First-principles data

formula; space group; theory; result
tetragonal Rb2K5Au3O2; I4/mmm; r2SCAN meta-GGA; volume 31 Å³/atom
monoclinic GaHSe; Cm; r²SCAN+rVV10 shifted to the HSE06 gap; "refractive index at 589 nm (at 3° from c) 2.42; refractive index at 589 nm (along b) 2.56; refractive index at 589 nm (nearly perpendicular to the bc plane) 2.57"
Gd2AlGe6; C2/m; r2SCAN meta-GGA; calculated band gap 0.0 eV
triclinic MnPdO6; P1; r²SCAN+rVV10; "electrons per atom (filled shells, Mn 3d) 4.8; band centre from the valence band top (filled shells, Mn 3d) -3.51 eV; electrons per atom (filled shells, Pd 4d) 7.7; band centre from the valence band top (filled shells, Pd 4d) -4.01 eV; electrons per atom (filled shells, O 2p) 4.5; band centre from the valence band top (filled shells, O 2p) -2.75 eV"
monoclinic ZrTi4Rh; C2/m; r2SCAN meta-GGA; energy of formation -0.3 eV/atom
cubic SrPt4Tl; F-43m; r2SCAN meta-GGA; "electrons per atom (filled shells, Pt 5d) 9.1; band centre from the Fermi level (filled shells, Pt 5d) -2.92 eV; electrons per atom (filled shells, Tl 6s) 1.7; band centre from the Fermi level (filled shells, Tl 6s) -5.84 eV; electrons per atom (filled shells, Tl 6p) 1.7; band centre from the Fermi level (filled shells, Tl 6p) -3.72 eV"
tetragonal K2CuP2O7; P-421m; r²SCAN+U; "field gradient Vzz (K) -1.91 ×10²¹ V/m²; field gradient's asymmetry (K) 0.68; quadrupole coupling size (K) 2.79 MHz; highest NQR line (K) 1.50 MHz; field gradient Vzz (Cu) -18.0 ×10²¹ V/m²; field gradient's asymmetry (Cu) 0.00"
orthorhombic Sc2InN; Cmcm; r2SCAN meta-GGA; "log moment slope with log volume 0.24; hydrostatic bulk modulus 105 GPa"
cubic ErPd3S4; Pm-3n; r2SCAN meta-GGA; "states at the Fermi level per eV per atom of its element (Er 5d) 0.025; states at the Fermi level per eV per atom of its element (Pd 4d) 0.51; states at the Fermi level per eV per atom of its element (S 3p) 0.31"
Ca2CuSb2; Cmc21; r²SCAN+rVV10; "interband ε2 (3 eV) 12; interband ε2 (5 eV) 7.0"
RbBi(SCN)4; P21212; r2SCAN meta-GGA; "electrons per atom (filled shells, C 2p) 2.1; band centre from the valence band top (filled shells, C 2p) -3.95 eV; electrons per atom (filled shells, N 2p) 3.8; band centre from the valence band top (filled shells, N 2p) -3.33 eV; electrons per atom (filled shells, S 3p) 4.2; band centre from the valence band top (filled shells, S 3p) -1.89 eV"
orthorhombic SrCaAu3; Cmcm; r2SCAN meta-GGA; states at Fermi level with spin-orbit coupling 0.41 per eV per atom
orthorhombic NaCu2SnF8; Cmmm; r²SCAN+U; energy of formation -2.3 eV/atom
hexagonal HfTiCAs; P-6m2; r2SCAN meta-GGA; "unscreened plasma energy of free electrons 4.06 eV; least unscreened plasma energy over polarisations 2.82 eV; lowest plasmon 20.39 eV; sunlight absorbed by an opaque piece 51 %; daylight through a 10 nm film 30 %; width of hyperbolic range 0.03 eV"
YbMgPd; Pnma; r2SCAN meta-GGA; energy of formation -0.7 eV/atom
rhombohedral Sc2MgPd4Sn; R-3m; r2SCAN meta-GGA; calculated band gap with spin-orbit coupling 0.00 eV
monoclinic Ti3Rh2Pt2; C2/m; r2SCAN meta-GGA; volume 15 Å³/atom
AsF5; I4/m; r²SCAN + spin-orbit coupling; "valence spin splitting 0.00 meV; valence spin splitting coefficient α 0.00 eV Å; conduction spin splitting 0.00 meV; conduction spin splitting coefficient α 0.00 eV Å"
monoclinic C2H12Br4HgN2O; P21/m; r²SCAN+rVV10; "field gradient Vzz (O) -16.7 ×10²¹ V/m²; field gradient's asymmetry (O) 0.64; quadrupole coupling size (O) 10.3 MHz; highest NQR line (O) 2.90 MHz"
Be2ZnH6; Ibam; r2SCAN meta-GGA; "hole mass (along a) 0.77 m_e; hole mass (along b) 2.8 m_e; hole mass (along c) 3.0 m_e"
MnIrPtAl; I-4m2; r2SCAN meta-GGA; "mean Bader charge (Mn) 0.96 e; mean Bader charge (Ir) -1.60 e; mean Bader charge (Pt) -1.49 e; mean Bader charge (Al) 2.12 e"
orthorhombic Ce3PdPt2TlPb2; Amm2; r2SCAN meta-GGA; "electrons per atom (filled shells, Pb 6s) 1.5; band centre from the Fermi level (filled shells, Pb 6s) -8.97 eV; electrons per atom (filled shells, Pb 6p) 2.6; band centre from the Fermi level (filled shells, Pb 6p) -2.62 eV"
Ag2MnInS4; I-4; HSE06 hybrid DFT; calculated gap of one spin 2.82 eV
monoclinic KZnCrTe3; P21/m; r²SCAN+rVV10; "mean Bader charge (K) 0.80 e; mean Bader charge (Zn) 0.53 e; mean Bader charge (Cr) 1.05 e; mean Bader charge (Te) -0.79 e"